Calculated properties

Pb2PtLaSi (I4mm) (ε_[110] = +2.4%, uniaxial) was studied in r2SCAN, where its strain averaged over the two transverse directions equals -0.809 %.
ordered Ge0.75Si0.25C (P-6m2) (ε_[11-20] = +2%, uniaxial) was studied in r2SCAN+rVV10, where its strain averaged over the two transverse directions equals -0.406 %.
Within HSE06, CuMgRbTe2 (I-4m2) (ε_[110] = +1%, uniaxial) is found to have a strain averaged over the two transverse directions of -0.324 %.
ordered SrAuP0.5As0.5 (P-6m2) (ε_[11-20] = +1.2%, uniaxial) was studied in r2SCAN, where its strain averaged over the two transverse directions equals -0.322 %.
Within PBEsol, O3-CoNaO2 (R-3m) (ε_[1-100] = +0.5%, uniaxial) is found to have a strain averaged over the two transverse directions of -0.120 %.
Within PBEsol, Co3Rh (P-6m2) (ε_[0001] = +1%, uniaxial) is found to have a strain averaged over the two transverse directions of -0.217 %.
Within r2SCAN, SnSb3 (R-3m) (ε_[11-20] = +1%, uniaxial) is found to have a strain averaged over the two transverse directions of -0.352 %.
ordered Hg0.6Zn0.4S (I-4m2) (ε_[001] = -0.5%, uniaxial) was studied in HSE06, where its strain averaged over the two transverse directions equals 0.214 %.
Within r2SCAN, Co3Si (P63/mmc) (ε_[0001] = +3%, uniaxial) is found to have a strain averaged over the two transverse directions of -0.627 %.
Within r2SCAN, NiBa3O4 (R-3c) (ε_[0001] = +1%, uniaxial) is found to have a strain averaged over the two transverse directions of -0.233 %.
Nb2SrBa3O9 (P-3m1) (ε_[11-20] = -1.2%, uniaxial) was studied in r2SCAN, where its strain averaged over the two transverse directions equals 0.423 %.
GaNi4Zr2Sb (P-3m1) (ε_[1-100] = +1%, uniaxial) was studied in r2SCAN, where its strain averaged over the two transverse directions equals -0.317 %.
BaPb3 (R-3m) (+2.25% uniaxial strain along [0001]) was studied in r2SCAN, where its strain averaged over the two transverse directions equals -0.532 %.
Within r2SCAN+D3(BJ), Lu2CCl2 (R-3m) (ε_[1-100] = +1%, uniaxial) is found to have a strain averaged over the two transverse directions of -0.230 %.
ordered Hf0.8Ti0.2SeTe (P3m1) (ε_[1-100] = +1.5%, uniaxial) was studied in r2SCAN+rVV10, where its strain averaged over the two transverse directions equals -0.282 %.
La2Fe2O3S2 (I4/mmm) (+1.2% uniaxial strain along [110]) was studied in r2SCAN, where its strain averaged over the two transverse directions equals -0.396 %.